Calculated properties

| Compound | Symmetry | Functional | Result |
|---|---|---|---|
| CaGaTaO5 | C2/c | DFT-r2SCAN | band-gap shift per unit pressure 15.5 meV/GPa; calculated band gap volume deformation potential -1.58 eV; calculated hydrostatic deformation potential of the lowest direct gap (dE/d ln V) -1.44 eV; bulk modulus B 102 GPa |
| Y3Zn2Al | P-3m1 | DFT-r2SCAN | Fermi-level density of states 0.70 per eV per atom |
| Cu2Sc2O5 | Pna2_1 | r²SCAN shifted to the HSE06 gap | refractive index along the a axis at 589 nm 2.17; RI at 589 nm (along b) 2.08; n (E ∥ c, λ = 589 nm) 2.15 |
| TlBiVI6 | P312 | r²SCAN+U+rVV10 | largest sphere-integrated spin magnetic moment 2.69 Bohr magnetons |
| K2Ge3Cl8 | C2/m | r²SCAN+rVV10 | cell volume per atom 28.7 Å³/atom |
| TiV2B6 | P6/mmm | DFT-r2SCAN | G-modulus 261 GPa; elastic modulus 599 GPa; Poisson's ratio (μ) 0.15; density 4.95 g cm⁻³; bulk modulus B 280 GPa; universal anisotropy factor AU 0.13 |
| BiVO(PO4) | P-1 | r²SCAN+U | G-modulus 41.6 GPa; elastic modulus 106 GPa; Poisson's ratio (μ) 0.28; density 5.98 g cm⁻³; bulk modulus B 76.9 GPa; universal anisotropy factor AU 1.8 |
| AlCrSnO6 | P4_2nm | r²SCAN+U | stiffness coefficient c11 296 GPa; stiffness coefficient c12 190 GPa; stiffness coefficient c13 149 GPa; stiffness coefficient c33 450 GPa; stiffness coefficient c44 124 GPa; stiffness coefficient c66 211 GPa |
| Na2ScInSi4O12 | C2 | DFT-r2SCAN | Bader volume averaged over Na sites 8.3 Å^3; Bader volume averaged over Sc sites 8.3 Å^3; Bader volume averaged over In sites 11.2 Å^3; Bader volume averaged over Si sites 2.8 Å^3; Bader volume averaged over O sites 15.3 Å^3 |
| WN | Pm-3m | DFT-r2SCAN | W 5d orbital occupancy per atom 4.2; occupied W 5d band centre relative to EF -3.93 eV; N 2p orbital occupancy per atom 4.1; occupied N 2p band centre relative to EF -5.06 eV |
| NbNi9Sn2 | P4/mmm | DFT-r2SCAN | ρλ along the worst axis 74.6 ×10⁻¹⁶ Ω m² |
| C10H2I2O2S2 | P21/c | r²SCAN+rVV10 | C 2p orbital occupancy per atom 2.5; occupied C 2p band center relative to the valence band maximum -5.21 eV; H 1s orbital occupancy per atom 0.6; occupied H 1s band center relative to the valence band maximum -6.54 eV; O 2p orbital occupancy per atom 4.6; occupied O 2p band center relative to the valence band maximum -3.74 eV |
| Y5MgAl3 | P6_3/mcm | DFT-r2SCAN | cell volume per atom 25.8 Å³/atom |
| HfTi2AlC | P4/mmm | DFT-r2SCAN | Vzz(Hf) -51.6 ×10²¹ V/m²; Hf-site field-gradient asymmetry parameter 0.00; magnitude of the Hf quadrupole coupling constant 4208 MHz; highest Hf NQR frequency 902 MHz; Vzz(Ti) -12.7 ×10²¹ V/m²; Ti-site field-gradient asymmetry parameter 0.07 |
| Rb2PuZrSe4 | P2/m | r²SCAN+rVV10 | ωp 1.37 eV; Fermi velocity vF (rms) 2.10 ×10⁵ m/s; ρλ 69.8 ×10⁻¹⁶ Ω m²; minimum plasma frequency 0.09 eV; maximum plasma energy ħω_p 1.92 eV; resistivity scaling figure of merit ρλ for the best axis 38.2 ×10⁻¹⁶ Ω m² |
| CsBa2PaS5 | Immm | r²SCAN + SOC | magnitude of the valence-band spin splitting 0.00 meV; k-linear spin-splitting coefficient of the valence band 0.00 eV Å; spin-orbit-induced spin splitting in the conduction band 0.00 meV; k-linear conduction-band spin-splitting coefficient 0.00 eV Å |